First-principles data

the Mg5Cd (010) surface (space group C2/m, #12) (film thickness 14.3 Å) was studied in PET-OMAD-S (machine-learned potential), where its specific surface energy equals 0.76 J/m2. Experiment gives SiO2 (phase not stated) a mean surface energy of 0.2577 J/m² (powder, filler surface in air, sum of dispersion and polar components, gravimetric wetting measurement). Within MACE-MPA-0 (machine-learned potential), the (100) surface of alpha-cristobalite SiO2 (space group P43212) (10.2 Å film) is found to have a specific surface energy of 1.79 J/m2. Within PET-MAD-S 1.6 (machine-learned potential), the NiSi2 (111) surface (space group Fm-3m, #225) (film thickness 12.4 Å) is found to have a specific surface energy of 1.27 J/m2. the CoNiCu (110) surface (space group I4mm, #107) (film thickness 8.7 Å) was studied in MACE-MPA-0 (machine-learned potential), where its specific surface energy equals 2.04 J/m2. The (100) surface plane of argutite (GeO2) (film thickness 4.4 Å) was studied in PBE+D3 (remark: doubtful: it includes the strain energy of another functional's geometry), where its specific surface energy equals 1.01 J/m2. The (11-20) surface of TiNbAlC (space group P-3m1) (6.1 Å film) was studied in PET-MAD-S 1.6 (machine-learned potential), where its specific surface energy equals 2.62 J/m2. Within DFT-PBE, the (10-10) surface of Nb2CN (space group P-3m1) (5.2 Å film) (remark: doubtful: it includes the strain energy of another functional's geometry) is found to have a specific surface energy of 2.17 J/m2. the Pb2SSe (11-20) surface (space group R-3m, #166) (film thickness 4.2 Å) was studied in MACE-MPA-0 (machine-learned potential), where its specific surface energy equals 0.16 J/m2. Within DFT-PBE, the CoPt2Al2 (010) surface (space group Imm2, #44) (film thickness 5.6 Å) is found to have a specific surface energy of 1.72 J/m2. the Sc2OSSe (11-20) surface (space group P63mc, #186) (film thickness 5.3 Å) was studied in SevenNet-0 (machine-learned potential), where its specific surface energy equals 0.72 J/m2. Within DFT-PBE, the TiN (001) surface (film thickness 8.5 Å) is found to have a specific surface energy of 1.31 J/m2. Within PET-OMat-S (machine-learned potential), the (001) surface of Co2Ni3 (space group Immm) (12.2 Å film) is found to have a specific surface energy of 2.64 J/m2.